Calculated properties

formula	case	functional	remark	result
Heusler AlHfCu<sub>2</sub>	r2SCAN structure	HSE06 + Boltzmann transport with a constant mean free path	not checked against measurements	relative resistivity change in a transverse magnetic field (orbital effect, averaged over three axes, B times mean free path of 100 T nm) 0.20 %; relative resistivity change in a transverse magnetic field (orbital effect, averaged over three axes, B times mean free path of 1000 T nm) 11 %; ordinary (orbital) longitudinal magnetoresistance averaged over three axes at a field–mean-free-path product of 100 T nm 0.28 %; ordinary (orbital) longitudinal magnetoresistance averaged over three axes at a field–mean-free-path product of 1000 T nm 14 %
amorphous In-Ga-Zn oxide (In:Ga:Zn = 3:1:1)	O atom (bonded to 3 In and 1 Ga; 2.97 Å from the defect) at an O vacancy holding two H (charge 0; as two H on metals; the missing O was bonded to 2 In and 2 Zn; nearest metals Zn at 1.9 Å, In at 2.2 Å, Zn at 2.5 Å, In at 2.5 Å and Zn at 3.0 Å)	HSE06 on r2SCAN geometries	such values missed their lab check; a learned potential made the glass	¹⁷O C_Q -1.36 MHz
a-InZnO (In:Zn = 1:1)	O atom (neighbours Zn at 1.96 Å (which has 4 O), Zn at 2.08 Å (4 O), In at 2.19 Å (6 O), In at 2.30 Å (4 O); 3.78 Å from the defect) at an O vacancy (charge +1; the missing O was bonded to 1 In and 2 Zn; nearest metals Zn at 1.8 Å, In at 2.0 Å, Zn at 2.3 Å, Zn at 3.4 Å and Zn at 3.5 Å)	r²SCAN	not checked against measurements; a learned potential made the glass; this form is never the stable one in HSE06	one-third of the trace of the ¹⁷O hyperfine tensor -29.8 MHz; principal ¹⁷O hyperfine coupling constant of smallest magnitude -19.8 MHz; ¹⁷O hyperfine principal value (intermediate in magnitude) -20.1 MHz; principal value of A(¹⁷O) with the largest magnitude -49.7 MHz
bare NiAl (110) substrate	N atom (bonded to 2 C and Al, and to Al of the surface; one of 2 alike) of intact adsorbed Al(NMe2)3, coverage 1.08 per nm²	r2SCAN ΔSCF on r2SCAN+rVV10 geometries	its lab check passed, but had no case like this	N 1s core-level binding energy relative to E<sub>F</sub> (calibrated against one experimental peak) 398.49 eV